Calculations on Al₆AsP₂Sb₃(010) surface (Cm) (12.4 Å thick) with DFT (PBE) yield an electron affinity χ of 4.13 eV.

With DFT (PBE), we obtain for CdZnTe₂(112̄0) surface (R3m) (6.8 Å thick) an electron affinity χ of 3.72 eV.

Calculations on ScInO₃(101̄1) surface (R3̄) (13.2 Å thick) with DFT (r2SCAN) yield an electron affinity χ of 3.50 eV.

With PBE+D3(BJ), we obtain for MgZn₃S₄(100) surface (Pmn2₁) (5.7 Å thick) an electron affinity χ of 2.71 eV.